Q: What does PBE give for AlCu₂Pt [P2/m]?
A: The Pt-site bond length averaged over the 12 nearest neighbours is 2.684 Å.

Task: estimate the PBEsol result for FeMnPd₃Pt₃ [P2/m].
Answer: Pt-site bond length averaged over the 12 nearest neighbours 2.723 Å

Q: What does PBEsol give for Al₂CuPt [P2/m]?
A: The Pt-site bond length averaged over the 12 nearest neighbours is 2.706 Å.

Task: estimate the PBEsol result for Pt3Fe [C2/m] (remark: not the ground state).
Answer: Pt-site bond length averaged over the 12 nearest neighbours 2.730 Å